We ran PBE+D3(BJ) on PtS2 (P-3m1) and found that its bulk modulus is 61 GPa.

When SnSi₆C₇ (R3m) (uniaxial [11̄00] strain of +3%, laterally clamped) is calculated with PET-OMat-S (machine-learned potential), the energy relative to the unstrained cell is 12.45 meV/atom and the uniaxial stress, positive in tension is 11.51 GPa.

When Ni₃CoTi₄Si₄ (Pm) is calculated with PBE, the volume is 13.2 Å³/atom.

We ran SevenNet-0 (machine-learned potential) on Cu2InAlO4 (C2/m) (-1% biaxial strain in the (001) plane) and found that its energy relative to the unstrained cell is 2.006 meV/atom and its mean in-plane stress, positive in tension is -2.614 GPa.

When PtZrSn₃S₇ (I4mm) (cell parameters taken from Pb₃ZrPtS₇) is calculated with PBEsol, the calculated band gap is 0.00 eV.

When In₂NP (P3̄m1) is calculated with r²SCAN+rVV10, the formation energy is 0.30 eV/atom.

When Zr₂Al₂O₇ (C2/m) (pressurized to 8 GPa) is calculated with PET-OMat-S+D3(BJ) (machine-learned potential), the volume is 11.6 Å³/atom.

When a nanosheet of CrOCl (chromium(III) oxychloride) is calculated with PBEsol, the calculated band gap is 0.64 eV.

When Pt₂CoMn (Pmmm) (uniaxial strain ∥ [100]: -2.4%) is calculated with PBEsol, the volume is 13.2 Å³/atom.

We ran rev-vdW-DF2 on Tl₅Te₃ (I4/mcm) ((100) biaxial strain, ε = +2%) and found that its density of states within about 0.4 eV of the Fermi level is 0.345 states/eV per atom.

When Nb₂PbCaO₆ (Amm2) (uniaxial strain ∥ [100]: -4.5%) is calculated with PBEsol, the density of states within about 0.2 eV of the Fermi level is 0.320 states/eV per atom, the energy relative to the unstrained cell is 29.91 meV/atom and the uniaxial stress, positive in tension is -17.86 GPa.

We ran CHGNet 0.3.0+D3(BJ) (machine-learned potential) on HgMgI₄ (P4̄m2) ((001) biaxial strain, ε = -1.5%) (remark: without LO-TO splitting) and found that its highest zone-center phonon frequency is 264 cm-1.